Simulation summary

formula	system	theory	remark	result
ZrCl4 adsorbed on hydroxylated α-Al2O3(0001), with 15.3 bridging OH per nm²	coverage 0.73 per nm², intact	HSE06-D3//r²SCAN+rVV10	not checked against measurements	adsorption energy (negative if bound) -2.96 eV
CO on the Al/Co-terminated (110) surface of CoAl	-	rev-vdW-DF2	this method missed its lab check	adsorption energy (negative if bound) -2.30 eV; formation energy (against CH4(g), H2O(g) and H2(g)) 0.45 eV
CH3 adsorbed on Ir(211)	-	rev-vdW-DF2	this method missed its lab check	adsorption energy (negative if bound) -2.71 eV; formation energy (against CH4(g) and H2(g)) -0.25 eV
(benzene)(1,3-cyclohexadiene)ruthenium adsorbed on amorphous SiO2 with 4.1 F per nm²	associative (non-dissociative) adsorption at 0.69 nm⁻²	r²SCAN+rVV10	not checked against measurements; one small patch, and a learned potential made the glass; the surface is metastable, as it has a lower form	adsorption energy (negative if bound) -0.68 eV
N2H4 on O/Ru(0001) at an O precoverage of 5.9 atoms/nm²	1.02 nm² of surface per periodic cell	RPBE//rev-vdW-DF2	the same calculation in rev-vdW-DF2 missed its lab check on clean surfaces	adsorption energy (negative if bound) -0.90 eV; change in adsorption energy from the clean surface (positive if weaker) -0.12 eV
surface-bound SiHF3 on silicon-terminated TaSi2(10-12)	-	RPBE//rev-vdW-DF2	the same calculation in rev-vdW-DF2 missed its lab check; some starts fell apart, so it may be short-lived	adsorption energy (negative if bound) 0.07 eV; formation energy (against HF(g), SiH4(g) and H2(g)) -3.45 eV
MoO2Cl2 on Si(100)-(2×1) with each dimer atom capped by a single H	associative (non-dissociative) adsorption at 0.85 nm⁻²	RPA+rSE@PBEsol//r²SCAN+rVV10	not checked against measurements; at best metastable, as a reacted form is lower in r2SCAN+rVV10	adsorption energy (negative if bound) -0.52 eV
surface-bound CH4 on (210)-oriented HfSi (silicon termination, axial lengths b < c < a)	-	RPBE//rev-vdW-DF2	the same calculation in rev-vdW-DF2 missed its lab check	adsorption energy (negative if bound) 0.07 eV
XeF2 on Ge(100)-(2×1) with each dimer atom capped by a single H	associative (non-dissociative) adsorption at 0.78 nm⁻²	r²SCAN+rVV10	not checked against measurements; at best metastable, as a reacted form is lower in r2SCAN+rVV10	adsorption energy (negative if bound) -0.28 eV
CH4 adsorbate on NH2/NH-terminated β-Si3N4(0001) (6.0 NH2 nm⁻², 6.0 NH nm⁻²)	associative (non-dissociative) adsorption at 0.67 nm⁻²	HSE06-D3//r²SCAN+rVV10	not checked against measurements	adsorption energy (negative if bound) -0.16 eV
MoO2(acac)2 adsorbed on Mo(110)	acac: acetylacetonate	RPBE//rev-vdW-DF2	the same calculation in rev-vdW-DF2 missed its lab check; some starts fell apart, so it may be short-lived	adsorption energy (negative if bound) -2.74 eV; formation energy (against Mo(s), CH4(g), H2O(g) and H2(g)) 9.52 eV
Co(Me-amd)2 adsorbed on Si-terminated CoSi2(111)	Me-amd: N,N'-dimethylacetamidinate	rev-vdW-DF2	this method missed its lab check	adsorption energy (negative if bound) -4.10 eV; formation energy (against Co(s), CH4(g), NH3(g) and H2(g)) 6.54 eV
HBr adsorbed on single-layer WSe2 without a substrate	associative (non-dissociative) adsorption at 0.66 nm⁻²	RPBE-D3//r²SCAN+rVV10	not checked against measurements	adsorption energy (negative if bound) -0.23 eV
SiH2Cl2 adsorbed on W(110), with half a layer of O in threefold hollows (2×1)	coverage 0.88 per nm², intact	r²SCAN+rVV10	not checked against measurements; at best metastable, as a reacted form is lower in r2SCAN+rVV10	adsorption energy (negative if bound) -0.52 eV
iPrOH adsorbed on Si0.5Ge0.5(100)-(2×1), with one Cl on each dimer atom	associative (non-dissociative) adsorption at 0.82 nm⁻²	rev-vdW-DF2//r²SCAN+rVV10	not checked against measurements; one random arrangement of the alloy	adsorption energy (negative if bound) -0.27 eV
EtSH adsorbed on fluorinated monoclinic HfO2(001), with 7.6 bridging F per nm²	associative (non-dissociative) adsorption at 0.95 nm⁻²	rev-vdW-DF2//r²SCAN+rVV10	not checked against measurements; one of several forms of this termination; the surface is metastable, as it has a lower form	adsorption energy (negative if bound) -1.03 eV
HfCp(NMe2)3 adsorbed on hydroxylated rutile SnO2(110), with 4.7 terminal OH and 4.7 bridging OH per nm²	associative (non-dissociative) adsorption at 0.78 nm⁻²	HSE06-D3//r²SCAN+rVV10	not checked against measurements; the gap nearly closes, so it's sensitive to the cell and method; depends on the slab's thickness; at best metastable, as a reacted form is lower in r2SCAN+rVV10	adsorption energy (negative if bound) -1.01 eV
AlMe3 adsorbed on hydroxylated bixbyite Y2O3(111), with 3.1 bridging OH per nm²	associative (non-dissociative) adsorption at 0.52 nm⁻²	HSE06-D3//r²SCAN+rVV10	not checked against measurements; counts from the monomer, though the vapour can be largely dimers	adsorption energy (negative if bound) -2.92 eV
SiH2 on unpassivated TiN(100)	associative (non-dissociative) adsorption at 0.86 nm⁻²	RPBE	the same calculation in r2SCAN+rVV10 missed its lab check	adsorption energy (negative if bound) -2.16 eV
H2O adsorbed on bare hexagonal La2O3(0001)	coverage 0.83 per nm², intact	HSE06-D3//r²SCAN+rVV10	-	adsorption energy (negative if bound) -0.70 eV
Si2Cl6 on the Co/Si-terminated (100) surface of CoSi	-	r²SCAN+rVV10//rev-vdW-DF2	the same calculation in rev-vdW-DF2 missed its lab check; some starts fell apart, so it may be short-lived; the slab's lower magnetic state isn't used	adsorption energy (negative if bound) -1.86 eV; formation energy (against HCl(g), SiH4(g) and H2(g)) -6.78 eV
H2S adsorbate on the (110) face of chlorinated rutile TiO2, 2.6 terminal Cl/nm² and 2.6 bridging Cl/nm²	associative (non-dissociative) adsorption at 0.87 nm⁻²	RPA+rSE@PBEsol//r²SCAN+rVV10	not checked against measurements; depends on the slab's thickness	adsorption energy (negative if bound) -1.02 eV
SiHCl3 adsorbate on Ru/Si-terminated RuSi(110) in the CsCl structure	-	RPBE//rev-vdW-DF2	the same calculation in rev-vdW-DF2 missed its lab check; some starts fell apart, so it may be short-lived	adsorption energy (negative if bound) 0.53 eV; formation energy (against HCl(g), SiH4(g) and H2(g)) -1.61 eV
H2S on unpassivated ZrN(100)	associative (non-dissociative) adsorption at 0.73 nm⁻²	rev-vdW-DF2	the same calculation in r2SCAN+rVV10 missed its lab check; the program warned about an electronic state; at best metastable, as a reacted form is lower in r2SCAN+rVV10	adsorption energy (negative if bound) -0.61 eV